compound, space group, case, method, remark, "r_min(Cd–O), charge state q = +2 [angstrom]", off-center displacement of Cd (charge state +2) [angstrom], "r_min(Cd–O), charge state q = +1 [angstrom]", off-center displacement of Cd (charge state +1) [angstrom], "r_min(Cd–O), charge state q = 0 [angstrom]", off-center displacement of Cd (charge state 0) [angstrom]
ZrHfO4, #2, "Cd on the Hf site, chemically ordered alloy", DD-RSH-CAM, this charge state isn't settled, 2.14, 0.26, 2.21, 0.30, 2.14, 0.13